Simulation summary

Formula & Case & Theory & Nitrogen-14 hyperfine interaction tensor eigenvalue closest to zero [MHz] & ¹⁴N HFC principal value A$_{ii}$ (second largest in magnitude) [MHz] & ¹⁴N hyperfine A-tensor eigenvalue with the largest absolute value [MHz] & Part of the ¹⁴N hyperfine constant a$_{iso}$ due to core-electron spin polarization [MHz] \\
\hline
wurtzite AlN & Sc incorporated on the Al sublattice paired with a N vacancy (Sc$_{\mathrm{Al}}$–V$_{\mathrm{N}}$), charge 0, spin 1/2, about Cs symmetry, nucleus: N with 4 Al at 1.89 to 1.92 Å, 3.58 Å from the atom with the most spin, mean of 2 alike & HSE & 4.97 & 5.05 & 7.07 & -0.47 \\